AuHf3N2 (P63/mmc) by DFT-r2SCAN -> Im ε_inter at ħω = 3 eV 9.2, Im ε_inter at ħω = 5 eV 6.0